At the DFT-HSE06 level, trigonal ordered Cd0.625Hg0.375S (P3m1, trigonal) (-1% isotropic strain within the (0001) plane) shows a strain normal to the (0001) plane of 0.887 %.

At the HSEsol+SOC level, orthorhombic Ti3InO (Cmmm, orthorhombic) shows a density of states within about 0.2 eV of the Fermi level of 0.444 states/eV per atom.